{"formula": "N3 W1 Y1", "sg": "C2/c, No. 15", "case": "(001) face, 5.8-Å-thick slab", "xc": "DFT (PBEsol)", "surface energy [J m-2]": 1.34}
{"formula": "B1 Ga1 N2", "sg": "P3m1, No. 156", "case": "(11-20) face, 5.7-Å-thick slab", "xc": "hybrid DFT (HSE06)", "theoretical energy band gap [eV]": 3.16}
{"formula": "Os1 Si2", "sg": "Cmce, No. 64", "case": "Mn_Os center (site 2 of 2), 1/8 substitution", "xc": "r2SCAN+rVV10", "M_tot per cell [μ_B]": 1, "largest on-site spin moment [μ_B]": 1.365}
{"formula": "As4 Ca2 Pd3 Sc1", "sg": "P-4m2, No. 115", "case": "V_As^{0} center (site 2 of 3), calculated in a cell of 40 atoms", "xc": "DFT (r2SCAN)", "mean radial shift ⟨Δr⟩ of the defect's first neighbours (negative if inward) [Å]": 0.002, "greatest distance moved by any host atom [Å]": 0.164}
{"formula": "Fe1 Se1 Te1", "sg": "P2/m, No. 10", "xc": "DFT (r2SCAN)", "theoretical occupied-unoccupied gap [eV]": 0.096}
{"formula": "Ag2 Ca1 Mg5", "sg": "Immm, No. 71", "xc": "DFT (r2SCAN)", "formation enthalpy [eV atom⁻¹]": -0.13}
{"formula": "Bi1 In1 Rh1", "sg": "F-43m, No. 216", "case": "(110) face, 16.0-Å-thick slab", "xc": "SG4", "E_vac − E_F [eV]": 4.19}
{"formula": "Gd1 Hg1", "case": "(110) thin film, roughly 13 Å in thickness, outermost Gd sites occupied by Lu", "xc": "hybrid DFT (HSE06)", "theoretical energy band gap [eV]": 0.00}
{"formula": "NaCl-type ScAs", "case": "(001) face, 16.2-Å-thick slab", "xc": "r2SCAN+SOC", "E_vac − E_F [eV]": 4.35}
{"formula": "Te2 Y1", "case": "(100) thin film, roughly 11 Å in thickness, outermost Te sites occupied by Se", "xc": "DFT (r2SCAN)", "theoretical energy band gap [eV]": 0.00}
{"formula": "FeMoO4", "sg": "F-43m", "xc": "optB88-vdW+U", "average DOS within approximately ±0.4 eV of the Fermi level [states/eV per atom]": 0.355, "DOS spin polarization near E_F [%]": -100, "largest on-site spin moment [μ_B]": 3.794}
{"formula": "Ge1 O3 Sn1", "sg": "P2_1/c, No. 14", "xc": "hybrid DFT (HSE06)", "theoretical smallest direct gap [eV]": 2.965, "directional harmonic mean hole mass ⟨1/m_h*⟩⁻¹ [m_0]": 1.246}
{"formula": "ordered KSbS0.5Se1.5", "sg": "P1, No. 1", "xc": "hybrid DFT (HSE06)", "volume [Å3/atom]": 33.4}
{"formula": "ordered ZnSe0.2Te0.8", "sg": "I-4m2, No. 119", "xc": "r2SCAN+SOC", "theoretical energy band gap [eV]": 1.32}
{"formula": "C2 Ge1 Nb4 Sb1", "sg": "P-6m2, No. 187", "case": "Al_Ge center, 1/4 substitution", "xc": "mBEEF", "average DOS within approximately ±0.4 eV of the Fermi level [states/eV per atom]": 0.459}
{"formula": "Ba1 P1 Pd2", "sg": "I4_1/amd, No. 141", "case": "Au_Pd center, 1/16 substitution", "xc": "N12", "average DOS within approximately ±0.4 eV of the Fermi level [states/eV per atom]": 0.337}
{"formula": "Se10 Sn3 Ti2", "sg": "P-1, No. 2", "case": "Sb_Sn center (site 2 of 2), 1/6 substitution", "xc": "rVV10", "lattice parameter along the a axis [Å]": 3.795, "b-axis lattice constant [Å]": 9.045, "length of lattice vector c [Å]": 11.89, "avg. dopant–NN distance (6 neighbors) [Å]": 2.826, "atomic volume change ΔΩ/Ω_0 [%]": 0.212}
{"formula": "Sn5 Te6", "sg": "C2/m, No. 12", "case": "P_Te center (site 1 of 3), 1/18 substitution", "xc": "DFT (LDA)", "average DOS within approximately ±0.4 eV of the Fermi level [states/eV per atom]": 0.530}
{"formula": "Pb3 S1 Se1 Te1", "sg": "C2/m, No. 12", "case": "(100) face, 6.5-Å-thick slab", "xc": "SevenNet-0 (machine-learned potential)", "surface energy [J m-2]": 0.33}
{"formula": "ordered Zr0.5Ti0.5I2", "case": "Ta_Zr center in a sheet, 1/6 substitution", "xc": "DFT (r2SCAN)", "E_vac − E_VBM [eV]": 4.01}
{"formula": "rhombohedral MoB2", "case": "Ga_Mo center, 1/8 substitution", "xc": "DFT (LDA)", "average DOS within approximately ±0.4 eV of the Fermi level [states/eV per atom]": 0.244}
{"formula": "Br4 Cl2 H1 Os1", "sg": "P-1, No. 2", "xc": "rev-vdW-DF2", "average DOS within approximately ±0.4 eV of the Fermi level [states/eV per atom]": 0.485, "DOS spin polarization near E_F [%]": -13.19, "largest on-site spin moment [μ_B]": 1.686, "formation energy referenced to the C2/m phases of OsHBr6 and OsHCl6 [meV/atom]": 2.776}
{"formula": "HfO2", "sg": "Pca21", "case": "Ca substituting for Hf, 1 in 8", "xc": "optB88-vdW", "M_tot per cell [μ_B]": 1.999, "largest on-site spin moment [μ_B]": 0.412}
{"formula": "rock-salt PbTe", "case": "Au_Pb center, 1/16 substitution", "xc": "DFT (PBEsol)", "substitution energy [eV]": 1.70}
{"formula": "CsTcCl6", "sg": "R-3m", "case": "neutral Tc interstitial, 32-atom cell", "xc": "DFT (r2SCAN)", "greatest distance moved by any host atom [Å]": 1.233}
{"formula": "La2AlSi2", "sg": "P4/mbm", "case": "neutral La-on-Al antisite, 30-atom cell", "xc": "DFT (r2SCAN)", "average DOS within approximately ±0.4 eV of the Fermi level [states/eV per atom]": 0.453}
{"formula": "Ga1 Ge1 Sn1 Y2", "sg": "P2_1/m, No. 11", "case": "V_Ga^{0} center, 30-atom supercell, referenced to the pure elements", "xc": "DFT (r2SCAN)", "remark": "doubtful: it includes the strain energy of another functional's geometry", "energy of formation [eV]": 1.01}
{"formula": "Au4 Bi2 Ge1", "sg": "P2_1/m, No. 11", "case": "(110) face, 9.0-Å-thick slab", "xc": "mTASK", "E_vac − E_F [eV]": 3.77}
{"formula": "ordered Zn0.5Cd0.3Hg0.2Se0.2Te0.8", "sg": "Pm, No. 6", "xc": "DFT (PBEsol)", "theoretical density [g/cc]": 6.280, "average nearest-neighbour interatomic distance [Å]": 2.633, "lattice parameter along the a axis [Å]": 7.588, "b-axis lattice constant [Å]": 4.379, "length of lattice vector c [Å]": 18.05, "cell angle beta (conventional cell) [°]": 98.29}
{"formula": "EuGa2Al2", "sg": "I4/mmm", "case": "(100) surface, 4.2 Å film", "xc": "PET-OMat-S (machine-learned potential)", "surface energy [J m-2]": 0.83}
{"formula": "AuZnGe", "sg": "F-43m", "case": "Al substituting for Zn, 1 in 8", "xc": "DFT (r2SCAN)", "lattice parameter along the a axis [Å]": 6.074, "avg. dopant–NN distance (4 neighbors) [Å]": 2.596, "atomic volume change ΔΩ/Ω_0 [%]": -0.086}
{"formula": "Cd2 Se3 Zn1", "case": "(110) thin film, t_film ≈ 8 Å, surface ∥ parent {21-30}_hex, S replacing the outermost Se", "xc": "vdW-DF2", "E_vac − E_VBM [eV]": 6.14}